Calculated properties

L21 InAu2Sc; DFT-r2SCAN; ħω_p: 6.1 eV; rms electron speed at E_F: 0.80 ×10⁶ m/s; electron–phonon coupling-weighted log-average phonon energy ħω_log: 6.2 meV; root-mean-square phonon energy ħω_2 weighted by electron–phonon coupling: 10 meV; product λ⟨ω²⟩ of electron-phonon coupling strength and mean-square phonon energy: 70 meV²; phonon energy ħω where cumulative λ(ω) reaches λ/2: 5.5 meV
V7Si (space group No. 139); DFT-r2SCAN; ħω_p,a: 4.0 eV; plasma energy along the c axis: 3.4 eV
Cu2Pt3Ba (space group No. 191); PBEsol+SOC; ħω_p: 3.0 eV; rms electron speed at E_F: 0.36 ×10⁶ m/s; spin-summed Fermi-level DOS: 0.47 per eV per atom; electron–phonon mass-enhancement parameter λ: 0.24; λ_tr: 0.26; energy below which phonons contribute 50% of the transport coupling constant λ_tr: 11 meV
Hf2NbTe2 (space group I4/mmm); PBEsol+SOC; ħω_p: 3.5 eV; rms electron speed at E_F: 0.49 ×10⁶ m/s; spin-summed Fermi-level DOS: 0.46 per eV per atom; electron–phonon mass-enhancement parameter λ: 0.33; λ_tr: 0.33; energy below which phonons contribute 50% of the transport coupling constant λ_tr: 16 meV
BiNa (space group No. 123); PBEsol+SOC; ħω_p,a: 6.6 eV; plasma energy along the c axis: 2.5 eV
C54 TiSi2; DFT-r2SCAN; ħω_p: 5.3 eV; rms electron speed at E_F: 0.65 ×10⁶ m/s; electron–phonon coupling-weighted log-average phonon energy ħω_log: 31 meV; root-mean-square phonon energy ħω_2 weighted by electron–phonon coupling: 34 meV; product λ⟨ω²⟩ of electron-phonon coupling strength and mean-square phonon energy: 350 meV²; phonon energy ħω where cumulative λ(ω) reaches λ/2: 32 meV; vs measured: plasma energy 4.2 eV (optical)
ordered Hf0.5Ti0.5N (space group No. 123); DFT-r2SCAN; ħω_p: 7.9 eV; rms electron speed at E_F: 0.79 ×10⁶ m/s; spin-summed Fermi-level DOS: 0.40 per eV per atom; electron–phonon mass-enhancement parameter λ: 1.03; λ_tr: 1.43; energy below which phonons contribute 50% of the transport coupling constant λ_tr: 20 meV
thiospinel Ir2CuS4; DFT-r2SCAN; ħω_p: 2.3 eV; rms electron speed at E_F: 0.26 ×10⁶ m/s; spin-summed Fermi-level DOS: 0.50 per eV per atom; electron–phonon mass-enhancement parameter λ: 0.59; λ_tr: 0.60; energy below which phonons contribute 50% of the transport coupling constant λ_tr: 13 meV
Ti5In2N3 (space group No. 166); DFT-r2SCAN; ħω_p,a: 3.0 eV; plasma energy along the c axis: 2.5 eV
RhPdO2 (space group No. 166); DFT-r2SCAN; ħω_p: 3.4 eV; rms electron speed at E_F: 0.60 ×10⁶ m/s; electron–phonon coupling-weighted log-average phonon energy ħω_log: 14 meV; root-mean-square phonon energy ħω_2 weighted by electron–phonon coupling: 20 meV; product λ⟨ω²⟩ of electron-phonon coupling strength and mean-square phonon energy: 49 meV²; phonon energy ħω where cumulative λ(ω) reaches λ/2: 12 meV
AlHfIr2 (space group No. 139); PBEsol+SOC; ħω_p,a: 1.4 eV; plasma energy along the c axis: 8.6 eV
Sc3PtAl3Ge2 (space group P-62m); DFT-r2SCAN; ħω_p,a: 3.4 eV; plasma energy along the c axis: 2.7 eV